formula	space group	system	method	remark	avg. dopant–NN distance (2 neighbors) [Å]	change in average atomic volume [%]
Ba$_{2}$FeNbO$_{6}$ (BFN)	Fm$\bar{3}$m, no. 225	chlorine substitutional on oxygen (Cl$_{\mathrm{O}}$), 1 in every 24 substituted	DFT-r2SCAN	not the ground state	2.384	4.157
Ba2MgMoO6	Fm-3m	Cl substituting for O, 1 in 24	DFT-r2SCAN	-	2.340	3.377
SeS$_{2}$ (selenium disulfide)	P1, no. 1	iodine substitutional on sulfur (I$_{\mathrm{S}}$) (site 1 of 4), with 6.25% iodine	r2SCAN+D3(BJ)	-	3.080	3.997
Ca$_{3}$InO	Pm$\bar{3}$m, no. 221	cadmium substitutional on calcium (Cd$_{\mathrm{Ca}}$), 1 in every 21 substituted	DFT-r2SCAN	-	2.837	-0.440